Ba2ZrTiO6 in P4/mmm (+2% biaxial (001) strain at constant perpendicular cell length) was studied in PW91 (remark: doubtful), where its hole mass (harmonic mean over directions) equals 1.315 m_e.

KF in Fm-3m (at 12 GPa) was studied in MS2 (remark: doubtful), where its hole mass (harmonic mean over directions) equals 2.568 m_e.

Within DFT (PBE), Ca2HfSnO6 in Fm-3m (in the Sr2HfSnO6 lattice) is found to have a hole mass (harmonic mean over directions) of 1.293 m_e.

Within DFT (PBEsol), Zn2SnSiO6 in R3 (remark: doubtful) is found to have a hole mass (harmonic mean over directions) of 2.211 m_e.

Within DFT-LDA, Sc2LuAlO6 in R3 (remark: doubtful) is found to have a hole mass (harmonic mean over directions) of 2.846 m_e.

Within DFT-LDA, SiO2 in P1 (remark: doubtful) is found to have a hole mass (harmonic mean over directions) of 4.611 m_e.

Within DFT (PBEsol), BaPbHf2O6 in P4/mmm (+4.5% shear strain between [110] and [001]) (remark: doubtful) is found to have a hole mass (harmonic mean over directions) of 1.504 m_e.

Within DFT (PBEsol), Li2NbBiO6 in R-3 (+1.5% uniaxial strain along [0001]) is found to have a hole mass (harmonic mean over directions) of 1.982 m_e, an energy relative to the unstrained cell of 1.077 meV/atom and a uniaxial stress, positive in tension of 2.264 GPa.

Within GLLB-SC, barium plumbate in Imma (remark: doubtful: the differences between the cells may be largely numerical noise or rounding) is found to have a hole mass (harmonic mean over directions) of 0.710 m_e.

Within AM05, In2Ga2AlN5 in C2221 (+1% uniaxial strain along [010], other dimensions held) is found to have a hole mass (harmonic mean over directions) of 0.264 m_e.

Within r2SCAN+rVV10, ordered AlP0.5As0.5 in Pmn2_1 (remark: doubtful) is found to have a hole mass (harmonic mean over directions) of 0.452 m_e.

Within DFT (PBEsol), LaCN2Cl in P2_1/m (+3% biaxial strain parallel to (001)) is found to have a hole mass (harmonic mean over directions) of 2.916 m_e, an energy relative to the unstrained cell of 15.75 meV/atom and a mean in-plane stress, positive in tension of 5.261 GPa.